Computed values

rev-vdW-DF2 run on N2H4 adsorbed on Ir(111) precovered with 1.2 (MeCp) per nm², 1.61 nm² cell finished: shortest bond from adsorbate N to surface Ir = 2.14 Å, N-H bond length within the adsorbate = 1.03 Å, N-N bond length within the adsorbate = 1.45 Å